Ni5Pt3 (space group Cmmm); r2SCAN; DOS(EF): 1.24 per eV per atom
Fe2PdAu (space group P4/mmm, tetragonal); r2SCAN; DOS(EF): 0.57 per eV per atom
Ti3Si (space group Pmmn); r2SCAN; DOS(EF): 0.61 per eV per atom
AcCdSi (space group Imma, orthorhombic); r2SCAN; DOS(EF): 0.51 per eV per atom
Hf2RhCu3 (space group P4mm); r2SCAN; DOS(EF): 0.41 per eV per atom
SrLaZn2 (space group P4/mmm); r2SCAN; DOS(EF): 0.65 per eV per atom
Y6NiBi2 (space group P-62m, hexagonal); r2SCAN+rVV10; DOS(EF): 0.55 per eV per atom
ordered CaMg0.5Zn3.5 (space group P-4m2, tetragonal); r2SCAN; DOS(EF): 0.45 per eV per atom
SrCoAuP (space group P4/nmm); r2SCAN; DOS(EF): 0.52 per eV per atom
MgHfCo2 (space group P4/mmm, tetragonal); r2SCAN; DOS(EF): 0.26 per eV per atom
TbCoSi2 (space group Cmcm, orthorhombic); r2SCAN; DOS(EF): 0.44 per eV per atom
Sc2Mg2Ag3 (space group R-3m); r2SCAN; DOS(EF): 0.49 per eV per atom
Ni9Zn2Sb (space group P4/mmm, tetragonal); r2SCAN; DOS(EF): 0.57 per eV per atom
CaFeIn4 (space group Pmma); r2SCAN; DOS(EF): 0.31 per eV per atom
Ti4C3Sb (space group P63/mmc, hexagonal); r2SCAN; DOS(EF): 0.27 per eV per atom
Ba3Mg7Ag4 (space group C2/m, monoclinic); r2SCAN; DOS(EF): 0.66 per eV per atom